cesium tungsten arsenide Cs₆WAs₄ in #186
functional: r²SCAN+rVV10
ΔHf: -0.57 eV per atom

intermetallic Y₄ScIr₅ in #123
functional: r2SCAN
ΔHf: -0.90 eV per atom

C₁₆H₁₆F₃NO₄ in #2
functional: r²SCAN+rVV10
ΔHf: -0.40 eV per atom

lithium samarium antimonide Li₃SmSb₂ in #164
functional: r2SCAN
ΔHf: -0.99 eV per atom

Ca2Pd3Al5 in Ibam
functional: r2SCAN
ΔHf: -0.70 eV per atom

intermetallic Ba₃Ag₃Au in #12
functional: r2SCAN
ΔHf: -0.40 eV per atom

intermetallic Sr₂Mg₄Sn₃Bi in #115
functional: r2SCAN
ΔHf: -0.49 eV per atom

sodium silver neptunium telluride Na₂Ag₂NpTe₄ in #12
functional: r²SCAN+rVV10
ΔHf: -0.81 eV per atom

Ba4In3Ga in Pmm2
functional: r2SCAN
ΔHf: -0.52 eV per atom

La2Sc3Si4 in P21/c
functional: r2SCAN
ΔHf: -0.84 eV per atom

Zn₂CuSbSe₄ in #121
functional: r²SCAN+rVV10
ΔHf: -0.40 eV per atom

intermetallic Sc₂AgIn in #123
functional: r2SCAN
ΔHf: -0.41 eV per atom

Ti3NiIr2InAl2 in Amm2
functional: r2SCAN
ΔHf: -0.76 eV per atom

intermetallic CeZn₃ in #63
functional: r2SCAN
ΔHf: -0.33 eV per atom

strontium indium protactinium chloride SrIn₂PaCl₈ in #47
functional: r²SCAN+rVV10
ΔHf: -1.97 eV per atom

intermetallic Li₄NiHgSn₂ in #115
functional: r2SCAN
ΔHf: -0.36 eV per atom

C12H4CoS12 in P-1
functional: r²SCAN+rVV10
ΔHf: 0.19 eV per atom

intermetallic Mn₂Pd₉Au in #123
functional: r2SCAN
ΔHf: -0.27 eV per atom

intermetallic PaPt₅ in #216
functional: r2SCAN
ΔHf: -0.81 eV per atom

C15H17NO4 in P21
functional: r²SCAN+rVV10
ΔHf: -0.24 eV per atom

intermetallic Ir₂Zn in #12
functional: r2SCAN
ΔHf: -0.10 eV per atom

intermetallic CoZn₃ in #139
functional: r2SCAN
ΔHf: -0.03 eV per atom

intermetallic TiPd in #123
functional: r2SCAN
ΔHf: -0.55 eV per atom

KEu4F10 in I4/m
functional: r2SCAN
ΔHf: -4.05 eV per atom

intermetallic Ca₆PdAu₅ in #65
functional: r2SCAN
ΔHf: -0.79 eV per atom

YFrPo₂ in #194
functional: r²SCAN+rVV10
ΔHf: -1.36 eV per atom

MgRb₂I₂Cl₂ in #139
functional: r²SCAN+rVV10
ΔHf: -1.94 eV per atom

intermetallic Sc₂RhCuAl₄ in #38
functional: r2SCAN
ΔHf: -0.70 eV per atom

cesium indium bromide Cs₃InBr₆ in #84
functional: r²SCAN+rVV10
ΔHf: -1.70 eV per atom

potassium neptunium vanadium chloride KNpVCl₆ in #163
functional: r²SCAN+U+rVV10
ΔHf: -2.08 eV per atom

La6SnP2Se3 in C2/m
functional: r²SCAN+rVV10
ΔHf: -1.93 eV per atom

ScCo₂SbO₆ in #146
functional: r²SCAN+U
ΔHf: -2.10 eV per atom